- gas-phase dissociative ionization e⁻ + AuMe2(PMe3) → AuMe2⁺ + PMe3 + 2 e⁻: PBE0-D3(BJ)//ωB97X-D3(BJ) (remark: not checked against measurements) thermochemical threshold energy at 0 K 8.59 eV
- gas-phase electron-impact dissociative ionization ZrHCl2 + e⁻ → H⁺ + ZrCl2 + 2e⁻: r2SCAN-D4//ωB97X-D3(BJ) (remark: not checked against measurements) thermochemical threshold energy at 0 K 16.61 eV
- gas-phase electron-impact dissociative ionization Mo(CO)4(OH2) + e⁻ → CO⁺ + Mo(CO)3(OH2) + 2e⁻: ωB97M-V//ωB97X-D3(BJ) (remark: not checked against measurements) thermochemical threshold energy at 0 K 15.65 eV
- the gas-phase dissociative ionization e⁻ + InMe(NMe2) → In(NMe2)⁺ + CH3 + 2 e⁻: PBE0-D3(BJ)//ωB97X-D3(BJ) (remark: not checked against measurements) thermochemical threshold energy at 0 K 7.56 eV
- gas-phase dissociative ionization e⁻ + SiMeF3 → SiF3⁺ + CH3 + 2 e⁻: ωB97M-V//ωB97X-D3(BJ) (remark: not checked against measurements) thermochemical threshold energy at 0 K 13.44 eV
- the gas-phase dissociative ionization e⁻ + GeCl3(Me-amd) → GeCl3 + Me-amd⁺ (rearranged) + 2 e⁻, Me-amd: N,N'-dimethylacetamidinato: B2GP-PLYP-D3(BJ)//ωB97X-D3(BJ) (remark: not checked against measurements) thermochemical threshold energy at 0 K 11.63 eV
- gas-phase electron-impact dissociative ionization CF3CF2CH3 + e⁻ → F⁺ + CH3CF2CF2 + 2e⁻, parent molecule: 1,1,1,2,2-pentafluoropropane: PBE0-D3(BJ)//ωB97X-D3(BJ) thermochemical threshold energy at 0 K 22.65 eV
- In(CF3)⁻ + CF3 channel of dissociative attachment to In(CF3)2 in the gas phase: ωB97M-V//ωB97X-D3(BJ) (remark: not checked against measurements) thermochemical threshold energy at 0 K 0.16 eV
- gas-phase dissociative electron attachment e⁻ + AlCl(NMe2) → Al(NMe2) + Cl⁻: r2SCAN-D4//ωB97X-D3(BJ) (remark: not checked against measurements) thermochemical threshold energy at 0 K 0.06 eV
- the gas-phase dissociative electron attachment e⁻ + H3PO3 → PO(OH)2 + H⁻, parent molecule: phosphonic acid: PBE0-D3(BJ)//ωB97X-D3(BJ) (remark: not checked against measurements) thermochemical threshold energy at 0 K 3.18 eV
- dissociative attachment process e + PbO2 → O + PbO⁻ in the gas phase: r2SCAN-D4//ωB97X-D3(BJ) (remark: not checked against measurements) thermochemical threshold energy at 0 K 0.99 eV
- gas-phase dissociative electron attachment e⁻ + AlH3(OMe2) → AlH2(OMe2)⁻ (as loosely held pieces) + H: CCSD(T)//ωB97X-D3(BJ) (remark: not checked against measurements) thermochemical threshold energy at 0 K 3.28 eV
- dissociative ionization of gas-phase Te(CF3)Cl by electron impact to give Te(CF3)⁺ + Cl + 2e⁻: ωB97M-V//ωB97X-D3(BJ) (remark: not checked against measurements) thermochemical threshold energy at 0 K 11.82 eV
- gas-phase dissociative electron attachment e⁻ + Cu(NMe2) → Cu + NMe2⁻: PBE0-D3(BJ)//ωB97X-D3(BJ) (remark: not checked against measurements) thermochemical threshold energy at 0 K 1.30 eV
- the gas-phase dissociative electron attachment e⁻ + BHMe → BH⁻ + CH3: PBE0-D3(BJ)//ωB97X-D3(BJ) (remark: not checked against measurements) thermochemical threshold energy at 0 K 3.51 eV
- gas-phase ion-pair formation e⁻ + HfCl2(OtBu) → HfCl(OtBu)⁺ + Cl⁻ + e⁻: PBE0-D3(BJ)//ωB97X-D3(BJ) (remark: not checked against measurements) thermochemical threshold energy at 0 K 8.18 eV
- electron-induced heterolysis HNCO → CO⁺ + NH⁻ in the gas phase, parent molecule: isocyanic acid: ωB97M-V//ωB97X-D3(BJ) (remark: not checked against measurements) thermochemical threshold energy at 0 K 17.65 eV
- dissociative attachment of a free electron to an isolated AsBr molecule to form As⁻ and Br: r2SCAN-D4//ωB97X-D3(BJ) (remark: not checked against measurements) thermochemical threshold energy at 0 K 1.96 eV
- the gas-phase ion-pair formation e⁻ + Ti(C5Me5)(OMe)3 → Ti(OMe)3⁺ + C5Me5⁻ + e⁻: PBE0-D3(BJ)//ωB97X-D3(BJ) (remark: not checked against measurements) thermochemical threshold energy at 0 K 8.25 eV
- the gas-phase dissociative ionization e⁻ + TiF(NH2) → TiF + NH2⁺ + 2 e⁻: PBE0-D3(BJ)//ωB97X-D3(BJ) (remark: not checked against measurements) thermochemical threshold energy at 0 K 15.00 eV
- gas-phase dissociative electron attachment e⁻ + SiMe(NH2)2 → Si(NH2)2 + CH3⁻: B2GP-PLYP-D3(BJ)//ωB97X-D3(BJ) (remark: not checked against measurements) thermochemical threshold energy at 0 K 1.67 eV
- the gas-phase dissociative electron attachment e⁻ + TaO(NH2)2 → Ta(NH2)2 + O⁻: ωB97M-V//ωB97X-D3(BJ) (remark: not checked against measurements) thermochemical threshold energy at 0 K 6.62 eV
- gas-phase dissociative electron attachment e⁻ + AlH2Me → AlHMe⁻ + H: ωB97M-V//ωB97X-D3(BJ) (remark: not checked against measurements) thermochemical threshold energy at 0 K 2.70 eV
- the gas-phase dissociative electron attachment e⁻ + CHF2 → CF2⁻ + H: CCSD(T)//ωB97X-D3(BJ) (remark: not checked against measurements) thermochemical threshold energy at 0 K 2.52 eV